Calculated properties

r2SCAN meta-GGA predicts that the (11-20) surface of ZrNbN2 (P-6m2) (9.2 Å film) has a work function of 3.89 eV.
rVV10 predicts that a (001) film of cobalt (Co) (thickness ≈ 10 Å, Ir substituted for the outermost Co) has a work function of 5.62 eV.
DFT (PBEsol) predicts that a (11-20) film of yttrium diboride (YB2) (around 12 Å in thickness) has a work function of 2.97 eV.
DFT-LDA gives the (11-20) surface of layered LiTiO2 (R-3m) (8.6 Å film) a work function of 2.97 eV.
optB86b-vdW gives a sheet of carbon (C) (R-3m, No. 166) (1L) (remark: doubtful) a work function of 4.36 eV. When C (graphene) is measured, the work function is 4.5 eV (monolayer, undoped).
DFT (PBEsol) gives the (010) surface of Pb3Se2Te (C2/c) (6.6 Å film) a work function of 4.44 eV.
DFT-LDA predicts that a sheet of ZrSnS2Se2 (Pm, No. 6) (2-layer) (remark: doubtful) has a work function of 6.12 eV.
DFT (PBEsol) gives the (110) surface of Ta (Im-3m) (9.3 Å film) a work function of 4.91 eV. When it is measured, the work function is 4.8 eV (single crystal, (110) face, linear temperature fit extrapolated to 0 K, thermionic emission).
PBE+D3(BJ) gives a sheet of MoOS (P4/nmm, No. 129) (1L) a work function of 5.14 eV.
DFT-LDA predicts that a sheet of HfTaSe4 has a work function of 5.16 eV.
DFT (PBEsol) predicts that the (010) facet of Ti2HfCN2 (Imm2, No. 44) (slab thickness = 4.3 Å) has a work function of 2.83 eV.
r²SCAN+SOC predicts that the (010) facet of Ti2SiGe (C2/m, No. 12) (slab thickness = 3.6 Å) has a work function of 3.85 eV.
DFT (PBEsol) gives the (100) facet of RhNiAs (P4/nmm, No. 129) (slab thickness = 12.4 Å) a work function of 4.93 eV.
DFT (PBE) gives the (001) facet of ReSTe (F-43m, No. 216) (slab thickness = 5.0 Å) a work function of 4.50 eV.
DFT (PBE) gives a (11-20) film of NiAl (about 8 Å thick ({110} on the underlying cubic axes), with In for the outermost Al) a work function of 4.19 eV.
SCAN predicts that a substitutional P impurity at the S site (next to 1 Sn and 2 Zr) in a sheet of ZrSn2S6 (dopant: P, 16.7%) has a work function of 6.61 eV.
DFT (PBE) gives the (110) surface of Ti2GaAl (Pmmm) (4.6 Å film) a work function of 4.31 eV.
DFT (PBEsol) gives the (10-10) facet of indium (In) (P6_3/mmc, No. 194) (slab thickness = 11.4 Å) a work function of 3.96 eV. When In (I4/mmm) is measured, the work function is 4.1 eV.
DFT (PBEsol) gives a (110) film of Li2AgCd (around 9 Å in thickness) a work function of 3.83 eV.
r2SCAN meta-GGA gives the (010) facet of Ta2NbCN2 (Amm2, No. 38) (slab thickness = 18.3 Å) a work function of 4.56 eV.
DFT-LDA gives the (11-20) facet of HfZrC2 (R-3m, No. 166) (slab thickness = 5.0 Å) a work function of 3.54 eV.
DFT (PBE) gives a (001) film of germania (GeO2) (thickness ≈ 7 Å, Sn substituted for the outermost Ge) (remark: doubtful) a work function of 5.72 eV.
PW91 predicts that the (001) facet of TiNiSi2 (Pmmn, No. 59) (slab thickness = 9.7 Å) has a work function of 3.62 eV.
DFT-LDA gives the (0001) facet of rhombohedral bismuth (R-3m, No. 166) (slab thickness = 7.8 Å) a work function of 4.43 eV. Experimentally, Bi (R-3m) has a work function of 4.22 eV (relatively uncertain value, photoemission).
PBE+D3(BJ) predicts that a sheet of CuGaO2 (remark: doubtful) has a work function of 4.89 eV.
DFT (PBE) gives the (001) facet of B1 zirconium mononitride (slab thickness = 6.9 Å) a work function of 2.31 eV. When ZrN (Fm-3m) is measured, the work function is 3.9 eV.
rev-vdW-DF2 predicts that a sheet of Zn3SiSe (P3m1, No. 156) (2-layer) (remark: doubtful) has a work function of 4.79 eV.
DFT (PBE) gives the (100) facet of Ni2AlAs (Pmn2_1, No. 31) (slab thickness = 3.5 Å) (remark: doubtful) a work function of 4.50 eV.
HSE06 hybrid DFT predicts that a sheet of 1T-chromium ditelluride (P-3m1, No. 164) (1L) (remark: doubtful: this k-mesh is coarse for a metal) has a work function of 5.94 eV.
DFT (PBE) gives the (001) facet of WMo2Si6 (C222, No. 21) (slab thickness = 13.2 Å) a work function of 4.31 eV.
DFT (PBE) predicts that the (11-20) facet of W6Mo (R-3, No. 148) (slab thickness = 6.0 Å) has a work function of 4.45 eV.
DFT (PBEsol) predicts that the (11-20) surface of TiAs (P63/mmc) (7.2 Å film) has a work function of 4.41 eV.